First-principles data

formula; functional; remark; E(substitutional C) − E(most stable C state there) [eV]; energy of interstitial C above the most favourable C configuration there [eV]
C diffusion along the Σ17 (410)[001] symmetric tilt grain boundary in fcc Cu; DFT (r2SCAN); this method missed its lab check; 0.80; 0.00